Simulation summary

[PBEsol+SOC] B2 Ba1 Rh3 (P6/mmm): calculated VBM–CBM gap = 0.00 eV